formula  space group  system  theory  computed widest gap near the Fermi level [eV]  computed gap between filled and empty levels [eV]
Li8TeS3  Pm-3m  As substituting for Te, 1 in 4  DFT-r2SCAN  2.582  0.000
BeZn3Se4  I-42m  Ga substituting for Be, 1 in 4  SCAN  1.792  0.000